Calculated properties

VMnNaO4 in Pnma, #62 (gap: HSE06, wavelength: 589, thickness: 500) was studied in r2SCAN+U with independent particles and HSE06's gap, at 589 nm, where its refractive index at 589 nm, if that lies below the direct gap equals 2.12 and its birefringence at 589 nm, if that lies below the direct gap equals 0.067.
Within r2SCAN+U, TiMn9Li5O20 in P-1, #2 is found to have a shear modulus of 67 GPa and a Young's modulus of 171 GPa.
Within PBEsol, CuMgAs in Pnma, #62 is found to have a bulk modulus of 86 GPa.
a D019 Cd3Mg(10-10) slab (slab: large) was studied in RPBE (remark: relaxed again to a volume 10% larger than its try's), where its adsorption energy of O by RPBE equals 0.16 eV.
Within r2SCAN, Rh3Sn4 in Pnma is found to have a formation energy of -0.38 eV/atom.
Within r2SCAN, an Y2Ga3Al3B8O24(10-1) slab in P1, #1 is found to have a surface energy of 0.95 J/m2.
Within HSE06, Zr4O5N2 in I4cm, #108 is found to have a magnetic moment of 0.00 μB/atom.
Within r2SCAN+rVV10, In3Zr10Sb3 in P-62m, #189 is found to have a shear modulus of 56 GPa and a Young's modulus of 144 GPa.